First-principles data

[r2SCAN+rVV10 on rescaled rev-vdW-DF2 geometries] outward oxygen transport at the (10-11)-oriented ruthenium surface, O coverage 10.6 nm⁻² (7 per cell), least strongly bound atom, lowest-energy site at depth 2.15–4.3 Å → lowest-energy subsurface site at depth ≤ 2.15 Å, others stay on the surface (remark: not checked against measurements): ZPE-uncorrected overall barrier = 1.58 eV
[r2SCAN+rVV10 on rescaled rev-vdW-DF2 geometries] N diffusion into the Pt(111) surface, 10.6 at./nm² of adsorbed N (5 per simulation cell), weakest-bound atom migrating from the shallower (≤ 2.15 Å) to the deeper (2.15–4.3 Å) subsurface region, most stable site in each, others as surface spectators (remark: not checked against measurements): ZPE-uncorrected overall barrier = 1.23 eV
[HSE06-D3(BJ)//r2SCAN+rVV10 with a CCSD(T) cluster correction] hydrogen-covered germanium (001) 2×1 surface, reaction SiH3(g) + H* → SiH4(g) (abstraction by a radical) at a surface Ge atom, 2.56 nm² surface cell (remark: r2SCAN+rVV10 missed its lab check on barriers; no saddle was found): energetic span δE, max(Ej − Ei) with state j after state i, desorption included = 0.30 eV
[RPBE//r2SCAN+rVV10] α-quartz SiO2(10-10) with 7.6 vicinal silanols per 100 Å², etch step (*O)3Si(OH) + HF(g) + HF(g) → (*O)2SiF(OH) + *OH + HF(g) (HF breaking the Si-O back bond, with a second HF as the proton's relay), 1.31 nm² surface cell (remark: r2SCAN+rVV10 missed its lab check on barriers; a better way to the gas may need less): maximum energy increase from any state to any later state along the reaction path, counting desorption = 2.81 eV
[r2SCAN+rVV10] F-terminated α-Al2O3(0001) (10.2 F/nm²), ligand transfer F* + SiCl(CH3)3 → Cl* + SiF(CH3)3, which hands Cl to a top Al atom (originally bonded to 2 O and 2 F), 1.37 nm² surface cell (remark: this method missed its lab check on barriers; a more strongly bound state lies off this path; the starting site has a lower form): highest overall barrier between any state and a later state, with the desorption step counted = 0.90 eV
[RPBE//r2SCAN+rVV10] amorphous HfO2 with 6.7 F per nm², ligand transfer F* + Sn(acac)2 → acac* + SnF(acac), which hands acac to a top Hf atom (originally bonded to 5 F and 1 O), 1.19 nm² cell (remark: r2SCAN+rVV10 missed its lab check on barriers; a higher saddle may lie on the way; a lower path may exist; a more strongly bound state lies off this path; one patch of a glass that a learned potential made; the saddle may be that of another motion; the surface is metastable, as it has a lower form): highest overall barrier between any state and a later state, with the desorption step counted = 1.22 eV
[rev-vdW-DF2] out-diffusion of C toward the Si/Ti-terminated C54 TiSi2(131) surface, axes chosen so that a < b < c, 1.4 carbon atoms per square nanometre, from its most stable site down to 2.15 Å below to its most stable site on the surface (remark: not checked against measurements; a host atom moved far off its site; a lower minimum on the inner side makes the barrier from there higher; the highest saddle may be that of a move along the surface; the saddle leads to a state with a displaced host atom): ZPE-uncorrected overall barrier = 0.38 eV
[RPBE//r2SCAN+rVV10] β-Si3N4(0001) with 6.0 NH2 and 6.0 NH per nm², reaction N-H* + [Cu(iPr-amd)]2 → N-Cu2(iPr-amd)* + HiPr-amd (first ligand exchange; iPr-amd = N,N'-diisopropylacetamidinato), 1.50 nm² cell (remark: r2SCAN+rVV10 missed its lab check on barriers): overall barrier height including desorption, max(Ej − Ei) over all states i and later states j = 2.28 eV